Computed values

* W6Os7 (R-3m): PET-OMat-S (machine-learned potential) formation energy 0.2 eV/atom
* Bi2 Ga4 In1 P3 (R3m): MACE-MPA-0 (machine-learned potential) shear modulus (VRH average) 19.88 GPa, Hill Young's modulus EH 53.13 GPa, C11 80.37 GPa, C12 40.13 GPa, C13 37.48 GPa, C33 97.65 GPa
* Ga1 Ni2 W1 (P4/mmm): LDA atomic volume 12 Å^3/atom
* MgCd3S4 (R-3m): r2SCAN density ρ 5.168 g/cm3, avg. NN distance rNN 2.687 Å, lattice parameter a 3.815 Å, lattice parameter c 37.45 Å, avg. NN distance at the Cd site (6 neighbors) 2.722 Å
* Cd1 Ga2 Hf1 O6 (P-6m2): r2SCAN lattice parameter a 3.402 Å, lattice parameter c 12.70 Å, density ρ 6.865 g/cm3, avg. NN distance rNN 2.012 Å
* Al1 C4 Cs2 Ga1 O12 (P-1): HSE06 lattice parameter a 4.765 Å, cell parameter along the b axis 7.391 Å, lattice parameter c 8.262 Å, density ρ 3.704 g/cm3, avg. NN distance rNN 1.521 Å
* antiperovskite Cu4N (Pm-3m): RPA@PBEsol (remark: doubtful: it includes the strain energy of another functional's geometry) formation energy 0.3 eV/atom
* N3 P1 Sn2 (P21): r2SCAN density ρ 6.378 g/cm3, avg. NN distance rNN 1.787 Å, lattice parameter a 5.371 Å, cell parameter along the b axis 5.424 Å, lattice parameter c 5.550 Å, β (conventional cell) 91.25 degrees